Computed values

r2SCAN run on Hf5Co4Zn [P4/mmm] finished: ΔH_f = -0.4 eV/atom
r2SCAN+rVV10 run on IO4PbW [C2/m, #12] finished: ΔH_f = -1.7 eV/atom
r2SCAN run on TaNb2In [P4/mmm] finished: ΔH_f = -0.1 eV/atom
r2SCAN run on LuB6O9(OH)3 [R3c] finished: ΔH_f = -2.5 eV/atom
r2SCAN+rVV10 run on BiCs5F2 [Cmcm, #63] finished: ΔH_f = -1.7 eV/atom
r2SCAN run on Mn3Se4 [P-1, #2] finished: ΔH_f = -0.8 eV/atom
r2SCAN run on YCr6S8 [R-3] finished: ΔH_f = -1.1 eV/atom
r2SCAN run on La2CuIn [P4/mmm] finished: ΔH_f = -0.4 eV/atom
r2SCAN run on Sc6SiP2Se3 [C2/m] finished: ΔH_f = -1.7 eV/atom
r2SCAN+rVV10 run on Cl9Cs3Mg2Pu [P-3m1, #164] finished: ΔH_f = -2.3 eV/atom
r2SCAN run on Na3RhS6Ti2 [C2/m, #12] finished: ΔH_f = -1.4 eV/atom
r2SCAN run on F6SnSr [P312, #149] finished: ΔH_f = -3.3 eV/atom
r2SCAN run on La3Mg3Sc2 [Immm, #71] finished: ΔH_f = 0.0 eV/atom
r2SCAN run on Cd2Cs3F9Rb [P-3m1, #164] finished: ΔH_f = -2.6 eV/atom
r2SCAN run on Ga5SnZn [P4/mmm, #123] finished: ΔH_f = 0.1 eV/atom
r2SCAN run on Ba(N3)Br [P21/m] finished: ΔH_f = -0.9 eV/atom